DFT results

Q: What does DFT-LDA give for Fe substituting for Zn (site 1 of 3) in Hg2Zn3Se5 [Cm] (1 in 9) (remark: doubtful: it includes the strain energy of another functional's geometry)?
A: The substitution energy is 1.70 eV.

Task: estimate the r²SCAN+SOC result for HfTaN2 (10-10) [P-3m1, No. 164] (d_slab = 7.7 Å).
Answer: surface energy 1.77 J/m²